Tl<sub>2</sub>SnS<sub>3</sub> in Pnma was studied in G0W0 with spin-orbit coupling, where its calculated band-gap energy equals 1.78 eV. In experiments on Tl2SnS3 (C2/m), the band gap is 1.44 eV (indirect).